[DFT (r2SCAN)] ordered W0.5Mo0.5Si2 (space group Imma, No. 74), Mn_{W}, Mn doping level: 16.7%: mean density of states in a window of roughly ±0.4 eV centred on EF = 0.126 states/eV per atom
[DFT (PBE)] (010)-oriented ordered Ga0.4Al0.6P0.8As0.2 surface (space group Cm, No. 8), 7.8-Å-thick slab: E_vac − E_VBM = 5.52 eV
[DFT (PBE)] Li2TaNbO6 (space group R3), neutral Nb vacancy, 40-atom cell: total spin magnetic moment of the cell = 5 Bohr magnetons, maximum local spin moment = 0.833 Bohr magnetons
[DFT (PBEsol)] Hf3NbN4 (space group Pm-3m, No. 221), Se_{N} (next to 4 Hf and 2 Nb), Se doping level: 25%: mean density of states in a window of roughly ±0.4 eV centred on EF = 0.456 states/eV per atom
[r²SCAN+rVV10] ordered W0.5Mo0.5Se0.5Te1.5 (space group Pm, No. 6) (remark: doubtful): reciprocal of the direction-averaged inverse hole effective mass = 1.315 m0
[DFT (PBEsol)] alpha-quartz SiO2 (space group P3121), N substituting for O, 5.56% N: total spin magnetic moment of the cell = 1 Bohr magnetons, maximum local spin moment = 0.510 Bohr magnetons
[PET-OMAD-S (machine-learned potential)] Ga2AlAs2Sb (space group Pmn2_1, No. 31): Debye temperature (elastic) = 303.4 K
[DFT (PBEsol)] ordered Li2Se0.75S0.25 (space group Pm-3m, No. 221): E_form = -1.28 eV atom⁻¹
[DFT (LDA)] TiCo3, (111)-oriented film, t ≈ 8 Å, outermost Co atoms replaced with Pt: magnetic moment per atom = 0.33 μB per atom
[PET-MAD-S 1.6 (machine-learned potential)] Sn2GeTe6, sheet: E_form = -0.01 eV atom⁻¹
[DFT (PBE)] CuZnO2 (space group P-4m2): mean density of states in a window of roughly ±0.4 eV centred on EF = 0.626 states/eV per atom, degree of spin polarisation around EF = -46.97 %, maximum local spin moment = 0.521 Bohr magnetons
[MACE-MPA-0 (machine-learned potential)] NiSbS (space group P213), neutral S vacancy, 24-atom cell, from the pure elements: formation energy E_f = 2.04 eV